First-principles data

Compound & Symmetry & Case & Method & QTAIM charge of the Re atom with the defect in the -3 charge state [e] \\
\hline
HfZrO4 & Cmmm & Re on Hf's site & r²SCAN & 1.37 \\